{"formula": "pristine Ge(100) in the p(2×2) buckled-dimer reconstruction after an uptake of 0.8 HCl nm⁻²", "case": "recoil ejection of Cl from the surface, outermost Cl atom with 1 Cl-Ge bond to the surface, 4.011 eV recoil along the outward surface normal, 1.28 nm² cell, 0 K, single trajectory", "xc": "r2SCAN molecular dynamics", "vertical rise Δz of Cl at 13.13 fs [angstrom]": 0.58, "vertical rise Δz of Cl at 24.12 fs [angstrom]": 1.00, "vertical rise Δz of Cl at 41.72 fs [angstrom]": 1.55, "vertical rise Δz of Cl at 61.52 fs [angstrom]": 2.04, "vertical rise Δz of Cl at 83.52 fs [angstrom]": 2.50}
{"formula": "Cl-modified Al(111) (1.2 Cl nm⁻² added to the bare surface)", "case": "recoil ejection of Cl from the surface, outermost Cl atom with 1 Cl-Al bond to the surface, 4.799 eV recoil along the outward surface normal, 0.83 nm² cell, 0 K, single trajectory", "xc": "r2SCAN molecular dynamics", "remark": "the fragment may still share charge with the slab where its flight was stopped", "vertical rise Δz of Cl at 10.26 fs [angstrom]": 0.51, "vertical rise Δz of Cl at 22.32 fs [angstrom]": 1.04, "vertical rise Δz of Cl at 36.21 fs [angstrom]": 1.58, "vertical rise Δz of Cl at 49.36 fs [angstrom]": 2.02, "vertical rise Δz of Cl at 67.1 fs [angstrom]": 2.56, "vertical rise Δz of Cl at 83.32 fs [angstrom]": 3.00}